First-principles data

With rev-vdW-DF2 on r2SCAN+rVV10 geometries, we obtain for one HF molecule in a-SiOₓ (x = 1.5, Si44O66 model) (energetically preferred site in one glass model, centered 2.68 Å from the nearest atom of the unperturbed network, closest approach H–O at 1.73 Å) (remark: not checked against measurements; the glass is a bond-switching model) a solution energy (from the free gas, negative if bound) of -0.49 eV.

With PBEsol, we obtain for polar orthorhombic (Pca21) HfO2 with La on 12.5% of the cation sites and compensating vacancies on 3.12% of the O sites (clamped to the polar phase's (001) plane at -2% biaxial strain, in its own lowest orientation, one quasi-random Hf28La4O62 cell) (remark: not checked against measurements; the polar phase is strongly distorted) an energy relative to the polar Pca21 film of -20.1 meV per formula unit.